DFT results

monoclinic potassium sodium mercury germanide KNaHgGe [No. 11]
functional: r2SCAN with spin-orbit coupling
inversion energy by r2SCAN (negative if inverted): 0.23 eV

Ca4TiSi4O14·5H2O [P1]
functional: r2SCAN+rVV10
net moment: 0.00 μB per atom

monoclinic indium osmium oxide InOsO4 [No. 14]
functional: r2SCAN
volume: 11.7 Å³ per atom

monoclinic yttrium nickel tin selenide Y2NiSnSe6 [No. 14]
functional: r2SCAN+rVV10
computed band gap: 0.58 eV

orthorhombic lanthanum nickel selenide La2Ni2Se5 [No. 62], spin-restricted
functional: r2SCAN+rVV10
energy of formation: -1.37 eV per atom

half-Heusler TiIrAs [F-43m]
functional: the RPA on formation and cohesion (on r2SCAN's orbitals)
remark: from hcp Ti and grey As
formation energy by the RPA: -0.85 eV per atom

orthorhombic copper gallium vanadium oxide CuGaVO5 [No. 62]
functional: r2SCAN+U
net moment: 0.00 μB per atom

orthorhombic sodium lanthanum manganese oxide NaLaMn2O6 [No. 51]
functional: r2SCAN+U
largest atomic moment: 2.43 μB
magnetisation: 0.00 T
lead of parallel spins over the best other order: -49 meV per magnetic atom

LiGaI4 [P21/c], (010) surface
functional: r2SCAN+rVV10
surface energy: 0.13 J/m²

cubic CaTiO3 [Pm-3m]
functional: r2SCANh
computed band gap: 3.18 eV
measured: CaTiO3 (perovskite, Pnma): band gap 3.49 eV (commercial sample)

orthorhombic manganese iron boride MnFe5B3 [No. 63]
functional: r2SCAN
magnetisation: 1.95 T
size of the spin polarisation at Fermi level: 2 %
lead of parallel spins over the best other order: 26 meV per magnetic atom

orthorhombic cadmium manganese uranium oxide CdMn2UO6 [No. 73]
functional: r2SCAN+U
shear modulus: 42 GPa
Young's modulus: 113 GPa

tetragonal ordered AlAs0.5P0.5 [No. 115]
functional: derived from the RPA on formation and cohesion (on r2SCAN's orbitals)
heat of formation per weight by the RPA: 1.763 kJ/g

monoclinic Mo2Fe2NiMgO8 [No. 12]
functional: r2SCAN+U
bulk modulus: 184 GPa

Na2CuSiO4 [P42/m]
functional: r2SCAN+U
lead of the best altermagnetic order over the best other: -3.8 meV per magnetic atom

triclinic Sb2Si3S6 [No. 2]
functional: r2SCAN+rVV10
remark: the crystal is unstable
energy to give off solid S: 1.09 eV per S atom